Simulation summary

With PBE, we obtain for NdAlSi [I41md] a DOS within ~0.2 eV of E_F of 1.343 states/eV per atom, a spin polarization near E_F of 75.49 % and a highest spin moment of any atom of 3.057 μB.
Calculations on Ga₃P₂As [P3m1] with PBE yield a formation enthalpy of -0.4 eV per atom.
Calculations on SiGe₅N₈ [Cc] (biaxially strained by -2.4% in the (001) plane) with PBE yield an effective mass of electrons of 0.33 mₑ.
Calculations on CsYO₂ [P6₃/mmc] with PBEsol yield a calculated bandgap of 2.8 eV.
Calculations on BiScO₃ [Pm-3m] with PBEsol (remark: doubtful: it includes the strain energy of another functional's geometry) yield a structural energy difference relative to the R3c form of 308.4 meV atom⁻¹.
Calculations on alpha-Tl (biaxially strained by -0.5% in the (0001) plane) with PW91 yield a DOS within ~0.2 eV of E_F of 0.439 states/eV per atom, an average v_F of 10.84 10⁵ m/s, an elastic strain energy of 0.415 meV atom⁻¹ and a mean in-plane stress σ_∥ (positive = tensile) of -0.246 GPa.
With PET-MAD-S 1.6+D3(BJ) (machine-learned potential), we obtain for 1T-HfSe₂ a lowest optical-branch frequency at the BZ center (negative for an imaginary mode) of 109.9 1/cm.
With PBE, we obtain for InYAlN₃ [P2₁] an effective mass of electrons of 0.39 mₑ.
With PBE, we obtain for ScHf₂TaO₈ [I-4] (biaxially strained by +1% in the (001) plane) (remark: doubtful) a directionally averaged hole effective mass (harmonic mean) of 1.797 mₑ.
With PBE, we obtain for FeB-type MnB (biaxially strained by +4.5% in the (001) plane) a magnetization M of 0.9 μB/atom. Experiment gives unstrained MnB (Pnma) a saturation moment per atom of 0.96 μB (extrapolated to 0 K).
Calculations on InGa₃Se₃S [P3m1] (+1% [0001] uniaxial strain) with r²SCAN+rVV10 yield a mean atomic volume of 25 A^3/atom.
Calculations on SbB₅N₆ [R32] with GFN1-xTB (tight binding) (remark: without LO-TO splitting) yield a highest optical phonon frequency at Γ of 1523 1/cm.
With PBE, we obtain for TiReGe [P-62m] (-1% uniaxial strain along [11-20]) a calculated bandgap of 0.0 eV.
Calculations on LaLuO₃ [R-3c] with revPBE (remark: doubtful: it includes the strain energy of another functional's geometry) yield a formation enthalpy of -3.4 eV per atom.
Calculations on Si₂Sb₂O [I4/mmm] with PBE yield a DOS within ~0.2 eV of E_F of 0.339 states/eV per atom.
Calculations on Fe₅Co₂MnPtNi [Pm] with PBEsol yield a magnetization M of 2.0 μB/atom.